First-principles data

a-In–Ga–Zn–O with cation ratio In:Ga:Zn = 1:4:1, O atom (bonded to 1 In, 1 Ga and 2 Zn; 2.99 Å from the defect) at interstitial H (charge -1; as H on metal; nearest metals Ga at 1.6 Å, Zn at 2.7 Å, Ga at 3.1 Å, Ga at 3.2 Å and Zn at 3.3 Å)
functional: HSE06 on r²SCAN geometries
remark: such values missed their lab check; a learned potential made the glass; usually not the lowest form at this charge; the sign means little, as η is near 1
quadrupole coupling C_Q of ¹⁷O: 1.85 MHz

Ta(110) (clean surface), ordered monolayer of the sulfonic acid C4H10O3S (R-SO3H → RSO3* + ½ H2, R = butyl), molecular coverage 5.21 nm⁻², 2 per periodic cell
functional: rev-vdW-DF2
number of gauche bonds in the tails: 0 per cell
mean number of bonds to the surface: 2.5 per molecule
mean bond length from the molecule's O to the surface's Ta: 2.22 Å

amorphous Y2Si2O7, reaction Si-O + HF → Si-F + H-O of one molecule with one Si-O bond, at one 1.64 Å bond picked as typical, with the attacked Si bonded to 4 O, and the leaving O to 2 Si at an angle of 134° to the bond
functional: transition-state theory on r²SCAN+rVV10
remark: not checked against measurements; a learned potential made the glass; other bonds change too; includes the molecule's move from another atom, where it may react more easily; rough, as the saddle's unstable mode wasn't resolved; leaves out any barrier to the bond's final parting; no tunnelling or back reaction
log10 of the prefactor in s⁻¹ (including the zero-point term, 25 °C): 12.9
log10 of the prefactor in s⁻¹ (including the zero-point term, 400 °C): 13.0
log10 of the prefactor in s⁻¹ (including the zero-point term, 900 °C): 13.1

monoclinic HfO2 (space group P21/c), Hg on Hf's site, charge -1, spin 1/2, about C1 symmetry, nucleus: O with 2 Hf at 2.01 to 2.07 Å and 1 Hg at 2.12 Å, 2.69 Å from the atom with the most spin
functional: r²SCAN on HSE06 geometries
quadrupole coupling eQVzz/h of ¹⁷O: -5.43 MHz
net spin on the atom (in its Voronoi cell): 0.201 electrons

GaF3(01-12) with one added GaF3 unit, reaction Ga* + 3 F* + 2 SiI4(g) → GaFI2(g) + 2 SiFI3(g) at the added Ga atom (originally bonded to 6 F), 2.01 nm² cell
functional: ωB97M-V//r²SCAN+rVV10
remark: r2SCAN+rVV10 missed its lab check on which materials etch
overall reaction energy per atom removed: 0.45 eV

Rh(111) (clean surface), ordered monolayer of the sulfonic acid C18H38O3S (R-SO3H → RSO3* + ½ H2, R = octadecyl), molecular coverage 3.22 nm⁻², 1 per periodic cell
functional: rev-vdW-DF2
remark: this kind of calculation missed its lab check; such tilts were far too large
tilt of the tails from the surface normal: 55 degrees

Mg-substituted polar orthorhombic Hf<sub>0.75</sub>Zr<sub>0.25</sub>O<sub>2</sub> with Mg on 3.12% of cation sites and 1.56% of the O sites vacant to compensate it, unstressed, one Hf<sub>23</sub>Zr<sub>8</sub>MgO<sub>63</sub> SQS, uniform polarization inversion, polar → tetragonal → reversed polar
functional: DFT-PBEsol
remark: not checked against measurements
switching barrier: 54.0 meV per formula unit
energy of the reversed state relative to the start, with the dopants left in place: 8.3 meV per formula unit
spontaneous polarization (half the charge switched along c): 50.6 μC/cm²

free-standing monolayer 1H-MoS<sub>2</sub> with a 21.8°, Mo-Mo-bonded 5-7 tilt boundary and one adsorbed Zr atom, at its adsorption site
functional: r²SCAN+rVV10
remark: this method missed its lab check
distance from the sheet's mid-plane: 1.99 Å

beta-Ga2O3 (space group C2/m), Al on Ga's site next to a vacancy of O, on the Ga site with 6 O neighbours at a mean 2.00 Å and the O site with 3 Ga neighbours at a mean 1.87 Å, net spin 1 μB at charge +1 and 0 μB at charge 0, in a metastable form at charge +1
functional: DD-r²SCAN
remark: one charge is never the lowest (negative U); the pair isn't bound at some charges
transition level above valence band (+1/0): 2.82 eV
transition level below conduction band (+1/0): 2.72 eV

B1 CaO with 2 substitutional Zn on the Ca sublattice per 16-formula-unit supercell, one quasi-random cell, stress-free, space group Fmmm, pseudocubic axes a ≤ b ≤ c
functional: DFT (LDA)
remark: the same calculation in r2SCAN+rVV10 missed its lab check; functionals disagree on whether it's polar
soft-mode frequency along a: 32 cm-1
soft-mode frequency along b: 32 cm-1
soft-mode frequency along c: 65 cm-1
soft-mode share of the ionic permittivity along a: 0.67
soft-mode share of the ionic permittivity along b: 0.67
soft-mode share of the ionic permittivity along c: 0.65

Ta<sub>2</sub>C (tantalum hemicarbide) (space group #164), vacancy-assisted iron migration, substitutional on the Ta site, paired with V_Ta
functional: RPBE on r²SCAN geometries
remark: not checked against measurements
solute-vacancy binding energy (positive if they attract): 0.57 eV

a-In–Ga–Zn–O with cation ratio In:Ga:Zn = 1:3:6, H atom (neighbours Ga at 1.64 Å (which has 3 O), Zn at 2.00 Å (3 O); nearest O at 2.72 and 2.80 Å) at an O vacancy holding one H (charge -1; as H on metal; the missing O was bonded to 1 Ga and 2 Zn; nearest metals Ga at 1.8 Å, Zn at 1.9 Å, Zn at 2.5 Å, Ga at 2.9 Å and Zn at 3.4 Å)
functional: LAK on r²SCAN geometries
remark: such values missed their lab check, which had only other elements; a learned potential made the glass; it may ionize in a larger cell; metals trap two of the electrons, and in HSE06 such forms are almost never as stable as charge +1
quadrupole coupling C_Q of ²H: 0.070 MHz
field-gradient asymmetry η: 0.10

4H-silicon carbide, oxygen–sulfur complex (O<sub>i</sub>–S<sub>C</sub>), 4H, quasi-cubic C site, q = +1, S = 1/2, approx. C1 symmetry
functional: DFT-HSE06
remark: this charge is never the stable one
net spin on all the C atoms: 0.78 electrons
net spin on all the O atoms: 0.12 electrons
net spin on all the S atoms: 0.00 electrons
net spin on all the Si atoms: 0.10 electrons

gas–solid reaction 5 Ti[N(CH<sub>3</sub>)<sub>2</sub>]4(g) + 9 SiH<sub>2</sub>I<sub>2</sub>(g) ⟶ Ti<sub>5</sub>Si<sub>3</sub>(s) + 6 SiHI<sub>3</sub>(g) + 20 CH<sub>3</sub>NCH<sub>2</sub>(g) + 16 H<sub>2</sub>(g)
functional: rev-vdW-DF2
remark: this method missed its lab check, putting depositions too far uphill
electronic reaction energy: 26.21 eV
reaction free energy with each gas at 1 bar (200 °C): 4.73 eV
reaction free energy with each gas at 1 bar (300 °C): 0.99 eV
reaction free energy with each gas at 1 bar (400 °C): -2.79 eV

cubic diamond (carbon), cobalt at a substitutional site, spin-1/2 center with charge 0 and roughly C_2v symmetry
functional: PBEsol on HSE06 geometries
net spin on all the C atoms: 0.54 electrons
net spin on all the Co atoms: 0.46 electrons

Cu(110) (clean surface), ordered monolayer of the phosphonic acid C12H27O3P (R-PO(OH)2 → RPO3H* + ½ H2, R = dodecyl), molecular coverage 4.46 nm⁻², 2 per periodic cell
functional: optB88-vdW on rev-vdW-DF2 geometries
remark: this kind of calculation missed its lab check; such changes were mostly too negative; noisy by about 0.05 eV; a thicker slab binds a little more weakly
change in work function on coating: -0.46 eV